First-principles data

Within r2SCAN+rVV10, In2WO6 (P321, no. 150) is found to have a mass density of 7.74 g/cm3, an energy above the convex hull of competing phases of 6 meV per atom and a cohesive energy of the solid of 5.52 eV/atom.
Within r2SCAN, CuPd2F6 (Pbca, no. 61) is found to have a mass density of 6.07 g/cm3, an energy above the convex hull of competing phases of 13 meV per atom and a cohesive energy of the solid of 3.47 eV/atom.